{"formula": "the gas-phase dissociative ionization e⁻ + CHCl2Br → CHClBr + Cl⁺ + 2 e⁻", "xc": "PBE0-D3(BJ)//ωB97X-D3(BJ)", "thermochemical threshold energy at 0 K [eV]": 16.06}
{"formula": "boron replacing one silicon atom in the topmost atomic plane of the cobalt/silicon-terminated (110) surface of CoSi2", "xc": "BEEF-vdW on rescaled rev-vdW-DF2 geometries", "remark": "the same calculation in rev-vdW-DF2 missed its lab check on pure metals", "substitution energy (B taken from gaseous BH3 minus 3/2 H2, Si returned to solid Si) [eV]": 0.24, "segregation energy (from the like site 3.8 Å deep, negative if this site is favored) [eV]": -0.18}
{"formula": "(111) face of TiN with NH filling all positions of the missing next nitrogen layer", "case": "surface N atom (bonded to H and 3 Ti, and to Hf of the adsorbate; 0.1 Å above the adsorbate-free surface's top heavy atom; one of 2 alike) beside the adsorbed product of the step N-H* + Hf(NMe2)4 → N-Hf(NMe2)3* + HNMe2, 1.08 nm⁻² coverage", "xc": "RPBE ΔSCF on r2SCAN+rVV10 geometries", "remark": "its lab check passed, but had no case like this; an idealized termination; the product may have lower forms", "core-level N 1s binding energy (from the Fermi level, calibrated to one measured line) [eV]": 396.88, "core-level N 1s binding-energy shift (relative to the substrate's own line) [eV]": -0.34}
{"formula": "Ti", "sg": "#194", "case": "under (10-10)[-12-10] shear, all other stress components relaxed", "xc": "r2SCAN meta-GGA", "remark": "in r2SCAN the structure is unstable, or nearly so, even before it's strained; sensitive to the electronic smearing", "true shear stress (at 12.2% shear strain) [GPa]": 3.85, "true shear stress (at 14% shear strain) [GPa]": 3.55}
{"formula": "corundum (Al2O3)", "case": "Co on the Al site (CoAl), lowest-energy configuration for each charge state", "xc": "HSE06 hybrid DFT", "remark": "not checked against measurements", "transition level above valence band (+1/0) [eV]": 1.12, "pressure coefficient of the transition level's height above the valence band (+1/0) [meV/GPa]": 0, "pressure coefficient of the transition level's depth below the conduction band (+1/0) [meV/GPa]": 52}
{"formula": "second transition state (TS2) on the pathway in which HF2⁻ attacks Ge(OH)F2-OGe(OH)3 (a cluster representing GeO2) in water and breaks its Ge–O bond", "case": "3 further explicit waters, etchant at 1 mol/L, associative path; at this point: Ge-F forms and H transfer", "xc": "B3LYP-D4/C-PCM", "Ge-O distance (bond to the leaving group) [Å]": 1.804, "magnitude of the imaginary frequency [cm-1]": 109, "Ge-F distance (forming bond) [Å]": 2.622, "angle between the forming bond and the bond to the leaving group [degrees]": 76}
{"formula": "amorphous mixed oxide of indium, gallium and zinc in the atomic proportions 3:1:1", "case": "In atom (bonded to 4 O and 1 H; to 5 O without the defect; 2.04 Å from the defect) at an O vacancy holding one H (charge +1; as H on metal; the missing O was bonded to 2 In and 1 Zn; nearest metals In at 1.9 Å, In at 2.2 Å, Zn at 3.0 Å, Ga at 3.2 Å and In at 3.7 Å)", "xc": "r2SCAN meta-GGA", "remark": "such values missed their lab check, which had only other elements; a learned potential made the glass; includes a lasting rearrangement of the glass", "quadrupole coupling C_Q of ¹¹⁵In [MHz]": 227, "field-gradient asymmetry η": 0.68}
{"formula": "aq. reaction producing NH3 + Ge(OH)4 from H2O + Ge(OH)3(NH2)", "case": "1 M undissociated species in pure water, implicit solvent only", "xc": "PBE0-D3(BJ)/SMD//B3LYP-D4", "remark": "checked against only a few measurements", "Gibbs energy of reaction at 25 °C [kJ/mol]": -21.0}
{"formula": "atomic Zn adlayer on Ni(111)", "case": "simulation cell of 0.85 nm² in the surface plane", "xc": "harmonic free energies on optB88-vdW//rev-vdW-DF2", "remark": "not checked against measurements; rough, and ignores reactions; a lower bound, as no denser layer was counted", "equilibrium coverage (200 °C, under 10 Pa of Zn) [per nm²]": 18.9}
{"formula": "gaseous MnMe(CO)4", "case": "name: tetracarbonyl(methyl)manganese", "xc": "ωB97X-D3(BJ)", "Hirshfeld charge on the Mn atom [e]": 0.07, "Hirshfeld charge on the methyl ligand [e]": -0.15, "least positive Hirshfeld charge on one carbonyl ligand [e]": -0.02, "most positive Hirshfeld charge on one carbonyl ligand [e]": 0.05}
{"formula": "a bilayer of WSSe (Se-W-S from the bottom) on MoSSe (S-Mo-Se from the bottom) midway between AbA BcB and AbA CaC stacking", "case": "sites lettered from the bottom, anions in capitals, strained to a common lattice", "xc": "HSE06-D3(BJ) on r2SCAN+rVV10 geometries", "remark": "not checked against measurements; sensitive to the layer spacing, which this method didn't relax", "energy relative to AbA BcB stacking [meV per unit cell]": 25.11}
{"formula": "NiAl(110)-supported Cu_3 cluster (bare support)", "case": "unreacted on the surface", "xc": "RPBE", "remark": "the same calculation in r2SCAN+rVV10 missed its lab check", "energy of the heaped or upright form less the flat-lying form [eV]": 0.70}
{"formula": "parallel HfSe2 homobilayer with the stacking sequence AbC BcA", "case": "sites labeled bottom to top, uppercase for anions and lowercase for cations", "xc": "rev-vdW-DF2", "remark": "not checked against measurements", "calculated band gap [eV]": 0.37}
{"formula": "the reaction PH2* → PH* + H* on Al/Rh-terminated RhAl(110)", "xc": "optB88-vdW//rev-vdW-DF2", "remark": "the same calculation in rev-vdW-DF2 missed its lab check", "activation barrier from the adsorbed reactant [eV]": 0.44}
{"formula": "gas-phase reaction TiCpCl3 → TiCl3 + Cp", "xc": "a collision-limit estimate on ωB97M(2)//PBE0-D3(BJ) with Lindemann falloff", "remark": "not checked against measurements", "log10 of an upper bound on the rate constant in s⁻¹ (300 °C, in 100 Pa of N2)": -10.7}
{"formula": "3.12 cat.% Si-doped tetragonal HfO2 (P42/nmc) with 1.56% uncompensated O vacancies per O site", "case": "zero pressure, one Hf31SiO63 SQS", "xc": "r2SCAN+rVV10", "remark": "the cell is held, and may deform if free", "mean Born effective charge of Si [e]": 3.76, "mean Born effective charge of Hf [e]": 5.20, "mean Born effective charge of O [e]": -2.62}
{"formula": "gas-phase dissociative ionization e⁻ + FeCpH → FeH + Cp⁺ + 2 e⁻", "xc": "PBE0-D3(BJ)//ωB97X-D3(BJ)", "remark": "not checked against measurements", "thermochemical threshold energy at 0 K [eV]": 11.93}
{"formula": "process e⁻ + Ni(C2H4)(CO)2 → Ni(CO)2⁻ + C2H4 (DEA, gas phase)", "xc": "r2SCAN-D4//ωB97X-D3(BJ)", "remark": "not checked against measurements; the double hybrid and the other functionals disagree", "thermochemical threshold energy at 0 K [eV]": 0.87}
{"formula": "amorphous mixed oxide of indium, gallium and zinc in the atomic proportions 2:1:1", "case": "In atom (bonded to 6 O; 3.69 Å from the defect) at an O vacancy holding one H (charge -1; as H on metal; the missing O was bonded to 1 In, 1 Ga and 2 Zn; nearest metals In at 1.8 Å, Zn at 2.0 Å, Zn at 2.3 Å, Ga at 2.7 Å and Ga at 3.5 Å)", "xc": "r2SCAN meta-GGA", "remark": "such values missed their lab check, which had only other elements; a learned potential made the glass; it may ionize in a larger cell; metals trap two of the electrons, and in HSE06 such forms are almost never as stable as charge +1", "quadrupole coupling C_Q of ¹¹⁵In [MHz]": -332, "field-gradient asymmetry η": 0.66}
{"formula": "W", "sg": "#229", "case": "O trapped at a vacancy, O in 5-fold W coordination", "xc": "r2SCAN+rVV10 on rescaled r2SCAN geometries", "remark": "not checked against measurements", "binding energy of interstitial O to the vacancy (positive if they attract, without zero-point energy) [eV]": 3.41, "binding energy of interstitial O to the vacancy (positive if they attract, with zero-point energy from r2SCAN) [eV]": 3.45}
{"formula": "A15 Nb3Te", "case": "r2SCAN-optimized geometry", "xc": "r2SCAN + spin-orbit coupling", "ballistic conductance per area (across the (001) plane) [×10¹⁵ S/m²]": 0.612, "ballistic conductance per area (across the (110) plane) [×10¹⁵ S/m²]": 0.562, "ballistic conductance per area (across the (111) plane) [×10¹⁵ S/m²]": 0.564}
{"formula": "MoBr3", "sg": "#193", "xc": "rev-vdW-DF2", "remark": "not checked against measurements; has imaginary modes; open d shells are described poorly without a U", "harmonic enthalpy of formation at 298 K (from solid Mo and Br2 gas at 1 bar) [eV/atom]": -0.759}
{"formula": "aluminum–cerium co-doped tetragonal HfO2 (P42/nmc), on 6.25% and 3.12% of cation sites respectively, with 1.56% of O sites vacant as compensation", "case": "zero pressure, one Hf29Al2CeO63 SQS", "xc": "r2SCAN+rVV10", "remark": "the tetragonal cell is distorted, and is tetragonal only on average", "mean Born effective charge of Al [e]": 3.10, "mean Born effective charge of Hf [e]": 5.19, "mean Born effective charge of Ce [e]": 5.31, "mean Born effective charge of O [e]": -2.57}
{"formula": "reaction Ti(N(CH3)2)4* → Ti(N(CH3)2)3* + N(CH3)2* on Si-terminated C54-TiSi2(111) precovered with 8.8 Cl per nm²", "case": "simulation cell of 1.82 nm² in the surface plane", "xc": "harmonic transition-state theory on r2SCAN+rVV10//rev-vdW-DF2", "remark": "the same calculation in rev-vdW-DF2 missed its lab check on clean surfaces' barriers; the surface itself rearranges; the layer rearranges into a higher form than its reference, and a lower one may exist; may include a further rebuilding of the surface; any barrier to entering the layer is left out; only an estimate, as no saddle converged; may be too fast, as any rise to the separated fragments isn't counted", "log10 of the reaction probability per collision from the gas (300 °C, if the layer doesn't block it)": -6.2}